Computed values

According to DFT-PBEsol, L12 Ni3Co (No. 221) (+0.8% biaxial strain in the (001) plane) has a net moment of 0.91 μB per atom. As measured, unstrained Co0.25Ni0.75 (alloy, fcc, Fm-3m) has a saturation moment per atom of 0.876 μB (298 K). At the DFT-PBEsol level, ScZrP2 (No. 123) shows a bulk modulus of 127 GPa.